Computed values

Compound & Space group & Case & Theory & Cohesive energy per atom [eV atom⁻¹] \\
\hline
scheelite-type EuWO$_4$ & - & - & r2SCAN+rVV10 & 6.60 \\
Ru2Si3 & Pbcn & on the r2SCAN structure & diffusion Monte Carlo & 5.84 \\